DFT results

Within r2SCAN+rVV10, a single W adatom on 3% biaxially tensile-strained Ag(111) is found to have a shortest adatom–Ag bond length at the global-minimum site of 2.74 Å, a Δz from the clean surface's topmost atom, at the most stable binding site of 2.06 Å, a Bader charge in the ground-state adsorption site of 0.23 e, an absolute Hirshfeld spin moment of the adatom at its most stable site of 4.33 Bohr magnetons and a ΔE_hcp-fcc of 0.015 eV.